WMoSi4 [P2]; PET-OMat-S (machine-learned potential); bulk modulus 205 GPa
Cd2HfSnO6 [R3]; SevenNet-0 (machine-learned potential); bulk modulus 153 GPa
cubic perovskite BaCrO₃; DFT (PBEsol) (remark: not the ground state); bulk modulus 182 GPa
PbSi₅N₈ [Pm, no. 6]; PET-MAD-S 1.6 (machine-learned potential); bulk modulus 170 GPa